Calculations on a free-standing ZrO2 slab (parent phase: cubic Fm-3m, orientation: (111), cation layers: 5) (at -3% biaxial strain, bare, held to its symmetry) with PBEsol on r²SCAN+rVV10 geometries (remark: not checked against measurements) yield an energy of the equally strained crystal that it was cut from relative to the bulk monoclinic (P21/c) phase without strain of 189.9 meV per cation.